Formula, Case, Theory, Remark, Result
Mg-Ta co-doped wurtzite AlN with 16.7% Mg and 8.33% Ta on the cation sites, "(0001) film at +3% biaxial strain, one quasi-random Al36Mg8Ta4N48 cell, uniform polarization reversal through the layered hexagonal structure", HSE06 on r2SCAN+rVV10 geometries, not checked against measurements, switching barrier 124.4 meV per formula unit
Si28B6P4O75 model of BPSG with three B and two P for every 14 Si, one Cl2 molecule, transition-state theory on r2SCAN+rVV10, not checked against measurements; the glass is a bond-switching model; uncertain by an order of magnitude or more; a real film may be far more permeable; in some cells a lower path may be missing, "log10 of the permeability in mol/(m s Pa) (dilute gas, 200 °C, median over 5 cells) -31.8; log10 of the permeability in mol/(m s Pa) (dilute gas, 400 °C, median over 5 cells) -27.1; log10 of the permeability in mol/(m s Pa) (dilute gas, 900 °C, median over 5 cells) -22.2"
polar orthorhombic (Pca21) ZrO2 with Be on 9.38% of the cation sites and compensating vacancies on 4.69% of the O sites, "stress-free, one quasi-random Zr29Be3O61 cell", DFT (LDA), not checked against measurements; a more distorted form of the stress-free polar phase is lower, lattice constant a 5.191 Å; lattice constant b 5.022 Å; lattice constant c 5.033 Å
amorphous Si3N4 functionalized with NH2 (4.3/nm²) and NH (4.3/nm²), "etch step (*N)SiF3 + HF(g) + NH3(g) → *NH + NH3(g) + SiF4(g) (HF breaking the last Si-N back bond, with NH3 as the proton's relay; once the site has reacted with 2 HF; the site also has a dative bond to *NH2), at the Si that starts bonded to F at 1.61, F at 1.61, F at 1.63, N at 1.73 and N at 2.15 Å, whose 1.73 Å bond breaks, 1.16 nm² cell", RPBE//r2SCAN+rVV10, "r2SCAN+rVV10 missed its lab check on barriers; a higher saddle may lie on the way; its edge-sharing tetrahedra may be unusually reactive; one patch of a glass that a learned potential made; one site of one small amorphous model; the surface is metastable, as it has a lower form", activation barrier (from the adsorbed state) 0.96 eV; transition-state energy (relative to the separated reactants) 0.28 eV
a-Ga-Zn-O (cation ratio Ga:Zn = 1:5), "Ga atom (bonded to 4 O; 3.98 Å from the defect) at an O vacancy holding one H (charge -1; as H on metal; the missing O was bonded to 1 Ga and 3 Zn; nearest metals Zn at 1.4 Å, Zn at 1.9 Å, Zn at 2.0 Å, Ga at 2.3 Å and Zn at 3.3 Å)", HSE06 on r2SCAN geometries, "such values missed their lab check; a learned potential made the glass; it may ionize in a larger cell; metals trap two of the electrons, and in HSE06 such forms are almost never as stable as charge +1; the sign means little, as η is near 1", quadrupole coupling C_Q of ⁷¹Ga 19.2 MHz
the reaction cyclo[CH(SiCl3)CHCHCHCH]* → (Cp)* + SiCl3* on Si-terminated Mo3Si(110), -, optB88-vdW//rev-vdW-DF2, not checked against measurements, reaction energy (each species adsorbed separately) -1.12 eV
amorphous HfO2 surface bearing 6.7 OH groups per nm², "reaction O-[C4H12NSi]* + HfCp2Me2 → O-Hf(C5H5)2Me* + [C4H12NSi]Me (HfCp2Me2 = bis(cyclopentadienyl)dimethylhafnium) at a full inhibitor layer of bis(dimethylamino)dimethylsilane (bound by SiMe2(NMe2)2 + H* → SiC4H12N* + C2H7N; 1.7 per nm²), less one molecule per cell,, 1.19 nm² cell", rev-vdW-DF2//r2SCAN+rVV10, not checked against measurements; an unconfirmed saddle; one patch of a glass that a learned potential made; other bonds change too, transition-state energy (relative to the separated reactants) 1.69 eV; activation barrier (from the adsorbed state) 2.69 eV
gas-phase reaction AsH2Cl → AsH2 + Cl, -, ωB97M(2)//PBE0-D3(BJ), -, bond dissociation enthalpy at 298 K 307.2 kJ/mol
gas-phase dissociation GeH3(vinyl) → GeH3 + C2H3, -, PBE0-D3(BJ)//ωB97X-D3(BJ), not checked against measurements, bond dissociation energy at 0 K 3.54 eV
*CNH → *CN + *H on NbSi2(10-12) (Si-terminated), -, harmonic transition-state theory on rev-vdW-DF2, this method missed its lab check on barriers; the surface itself rearranges, "log10 of the forward rate constant in s⁻¹ (200 °C) 0.9; log10 of the forward rate constant in s⁻¹ (300 °C) 3.2; log10 of the forward rate constant in s⁻¹ (400 °C) 4.8; log10 of the backward rate constant in s⁻¹ (300 °C, per site at unit coverages) 3.3"
gaseous MoClBr3, name: tribromochloromolybdenum, ωB97M-V without VV10//ωB97X-D3(BJ), -, dipole moment 0.10 D
Mo(CO)4* fragmentation step giving Mo(CO)3* + CO* on an Mo(110) slab, -, RPBE//rev-vdW-DF2, this method puts whole depositions too far uphill, reaction energy (each species adsorbed separately) -0.47 eV